First-principles data

near-interface Si vacancy in HfSiO₄/Si(001), 4.6 Å into the Si from interface 1, the upper (001) face of Si against HfSiO4, at a site bonded to 4 Si / HSE06 hybrid DFT (remark: one site in one model; one charge is only metastable; a nearby site is lower; a lower state of another sort isn't counted; not converged with the cell's size; this method missed its lab check) / (+2/+1) charge transition level above the Si VBM: -0.17 eV / trap depth below the Si conduction band, +2/+1 transition: 1.29 eV / defect level (+2/+1) above E_V of a-HfSiO₄: 2.64 eV / separation between the amorphous HfSiO₄ conduction-band edge and the +2/+1 trap level, E_C − E_t: 3.26 eV
(100)-oriented HfF₄ surface, ligand transfer F* + Si(CH3)3(NMe2) → NMe2* + SiF(CH3)3, which hands NMe2 to a top Hf atom (originally bonded to 6 F), 1.52 nm² cell / r²SCAN+rVV10 (remark: not checked against measurements) / adsorption energy E_ads prior to reaction, with negative values for exothermic adsorption: -1.85 eV / reaction energy at infinite separation of both reactants and products: -0.37 eV / ΔE from separated reactants to adsorbed products, prior to desorption: -1.23 eV / energy to desorb the gaseous product: 0.85 eV
rearranged form of bare β-Ga2O3(010), recoil ejection of Ga from the surface, kick 25° from the outward normal at a random open azimuth to the Ga atom, which has 4 Ga-O bonds to the surface and lies 0.29 Å below the highest atom, 1.37 nm² cell at 0 K, one trajectory after a recoil of 15.52 eV / r²SCAN molecular dynamics / Ga rise (t = 9.76 fs): 0.57 Å / Ga rise (t = 19.12 fs): 1.05 Å / Ga rise (t = 29.64 fs): 1.54 Å / Ga rise (t = 41.08 fs): 2.01 Å / Ga rise (t = 55.33 fs): 2.57 Å / Ga rise (t = 68.4 fs): 3.04 Å
low-cristobalite SiO₂ (101) facet terminated by single silanols at 4.9/nm², In atom (bonded to 3 Br, and to O of the surface) of intact adsorbed InBr3, coverage 0.61 per nm² / r²SCAN ΔSCF on r²SCAN+rVV10 geometries (remark: not checked against measurements) / In 3d5/2 binding energy shift relative to In bonded to 3 Br in gas-phase InBr₃: -1.27 eV / In 3d5/2 CLS in the initial-state approximation, relative to In bonded to 3 Br in an isolated InBr₃ molecule: -0.68 eV / electronic relaxation part of the indium 3d5/2 XPS shift, referenced to In attached to 3 Br in InBr₃ vapour: -0.59 eV